Computed values

| Formula | System | Method | Remark | Log10 of the desorption rate constant in s⁻¹ (200 °C) | Log10 of the desorption rate constant in s⁻¹ (300 °C) | Log10 of the desorption rate constant in s⁻¹ (400 °C) |
|---|---|---|---|---|---|---|
| HF adsorbed on Si-terminated NiSi2(111) | - | detailed balance with unit sticking on rev-vdW-DF2 | this method missed its lab check on binding energies | 12.0 | 12.2 | 12.3 |
| AlCl adsorbed on Al/Ni-terminated NiAl(110) | - | detailed balance with unit sticking on rev-vdW-DF2 | this method missed its lab check on binding energies | -8.3 | -4.1 | -1.2 |
| SiH₃Cl/PtSi(011), Si-terminated, axes b < a < c | - | detailed balance with unit sticking on optB88-vdW//rev-vdW-DF2 | the same calculation in rev-vdW-DF2 missed its lab check on binding energies | 11.2 | 11.8 | 12.1 |
| NO adsorption on Ru/Si-terminated CsCl-type RuSi(110) | - | detailed balance with unit sticking on r2SCAN+rVV10//rev-vdW-DF2 | the same calculation in rev-vdW-DF2 missed its lab check on binding energies | -3.5 | -0.1 | 2.3 |
| MoO2(acac)2 adsorbed on Mo(110) | acac: acetylacetonate | detailed balance with unit sticking on rev-vdW-DF2 | this method missed its lab check on binding energies; some starts fell apart, so it may be short-lived | -42.7 | -31.5 | -23.7 |
| IrCp(CO)2 adsorbed on Si-terminated IrSi(011) (axes b < a < c) | - | detailed balance with unit sticking on optB88-vdW//rev-vdW-DF2 | the same calculation in rev-vdW-DF2 missed its lab check on binding energies | -2.3 | 1.4 | 4.0 |
| atomic F adsorbed on Al-terminated θ-CuAl2(001) | - | detailed balance with unit sticking on optB88-vdW//rev-vdW-DF2 | the same calculation in rev-vdW-DF2 missed its lab check on binding energies | -45.6 | -35.2 | -27.9 |
| CH3OH adsorbed on Si-terminated MnP-type RhSi(011) (axes b < a < c) | - | detailed balance with unit sticking on optB88-vdW//rev-vdW-DF2 | the same calculation in rev-vdW-DF2 missed its lab check on binding energies | 7.3 | 8.8 | 9.8 |